DFT results

Q: What does PET-MAD-S 1.6 (machine-learned potential) give for TiMo3N4 in P-6m2, No. 187 (+3% biaxial strain in (11-20), no Poisson relaxation)?
A: The strain energy is 34.44 meV per atom and the mean in-plane stress σ_∥ (positive = tensile) is 17.69 GPa.

Q: What does MACE-MPA-0 (machine-learned potential) give for In2Al4PAs5 in Cm, No. 8?
A: The frequency of the lowest Γ-point optical mode (negative values denote imaginary frequencies) is 52.71 1/cm.

Task: estimate the GGA-PBE result for KLuAg8Sb4 in C2/m, No. 12 (at p = 1.5 GPa).
Answer: longest center-to-vertex distance in the K coordination polyhedron 3.931 Å and relative change in volume ΔV/V_0 -2.734 %

Task: estimate the PET-OMAD-S (machine-learned potential) result for Zr3As in P6_3/mmc, No. 194 (remark: without LO-TO splitting).
Answer: highest-frequency Γ mode without LO–TO splitting 236 1/cm